First-principles data

rock-salt NbC (Fm-3m) | rev-vdW-DF2 | shortest C-C distance: 3.165 Å | shortest C-Nb distance: 2.238 Å | shortest Nb-Nb distance: 3.165 Å